DFT results

| Compound | Space group | Method | Bulk elastic modulus [GPa] |
|---|---|---|---|
| tetragonal W2Ni6Mg3Zn | I4mm | DFT-PBEsol | 150 |